Calculated properties

| formula | symmetry | functional | volume [Å³ per atom] |
|---|---|---|---|
| monoclinic MoS4Sn | Pm | rVV10 | 21.5 |
| monoclinic Hg4S2SnTe3 | Cm | PBEsol | 26.9 |
| tetragonal CuMoRu2 | P4/mmm | HSE06 | 13.5 |
| tetragonal RuY3Zn2 | P4/mmm | optB88-vdW | 21.6 |